DFT results

a-SiO₂ with 4.1 surface OH sites per nm², band of the rock of CH3 bonded to O (mixed with the O-C stretch of CH3 bonded to O; 5 modes per cell) at the reacting site after the step O-H* + O-Hf(OMe)3* → (O)2Hf(OMe)2* + MeOH (earlier: Hf(OMe)4 monomer binds at O-H and loses OMe as MeOH), computational cell 1.5 nm² in area
functional: DFT-PBEsol
remark: not checked against measurements; one small patch, and a learned potential made the glass; the product may have lower forms
infrared intensity (per cell, field normal to the surface): 150 km/mol